| Crystal | Space group | Functional | Result | experiment |
|---|---|---|---|---|
| K2CoH5 | No. 107 | r2SCAN | density 1.93 g/cm³; cohesive energy 2.40 eV/atom | - |
| KB2F7 | P21/c | r2SCAN | density 2.40 g/cm³; energy above competing phases 4 meV/atom; cohesive energy 5.09 eV/atom | - |
| NaAl(PO4)F | No. 15 | r2SCAN | density 3.33 g/cm³; energy above competing phases -23 meV/atom; cohesive energy 5.47 eV/atom | density 3.29 g/cm³ (lacroixite, monoclinic) |
| ZrMn6Ga2Ge4 | No. 191 | r2SCAN | density 7.62 g/cm³; energy above competing phases 59 meV/atom; cohesive energy 3.81 eV/atom; states at Fermi level 0.42 per eV per atom | - |
| Cs2SrPt2 | Ibam | PBE | density 5.79 g/cm³; energy above competing phases 326 meV/atom; cohesive energy 3.01 eV/atom | - |
| PtSn4 | No. 68 | r2SCAN | density 9.29 g/cm³; energy above competing phases 43 meV/atom; cohesive energy 3.96 eV/atom; states at Fermi level 0.29 per eV per atom | - |
| Na2SeO3 (sodium selenite) | No. 173 | PBE | density 3.28 g/cm³; cohesive energy 3.78 eV/atom | Na2SeO3 (monoclinic, P21/c): density 3.4 g/cm³ |
| KBaAs | No. 194 | r²SCAN+rVV10 | density 4.25 g/cm³; energy above competing phases -55 meV/atom; cohesive energy 3.09 eV/atom | - |